{"formula": "Fe4ErP2", "sg": "P4_2/mnm, tetragonal", "xc": "r²SCAN", "remark": "4f moments left out", "max. atomic moment [Bohr magnetons]": 2.67, "spontaneous magnetization [T]": 1.25, "magnitude of the spin polarisation P at the Fermi energy [%]": 62, "E(lowest non-FM order) − E(FM) [meV per magnetic atom]": 43}
{"formula": "Gd2KCl4F3", "sg": "Cmmm, orthorhombic", "xc": "r²SCAN", "max. atomic moment [Bohr magnetons]": 6.84, "spontaneous magnetization [T]": 0.68, "E(lowest non-FM order) − E(FM) [meV per magnetic atom]": 0.0}
{"formula": "V2CaNaO6", "sg": "C2/m, monoclinic", "xc": "r²SCAN", "remark": "the magnetic order is undecided", "max. atomic moment [Bohr magnetons]": 0.40, "spontaneous magnetization [T]": 0.09, "magnitude of the spin polarisation P at the Fermi energy [%]": 100, "E(lowest non-FM order) − E(FM) [meV per magnetic atom]": 0.0}
{"formula": "Co3Ni", "sg": "I4/mmm", "xc": "r²SCAN", "max. atomic moment [Bohr magnetons]": 2.01, "spontaneous magnetization [T]": 1.70, "magnitude of the spin polarisation P at the Fermi energy [%]": 61, "E(lowest non-FM order) − E(FM) [meV per magnetic atom]": 168}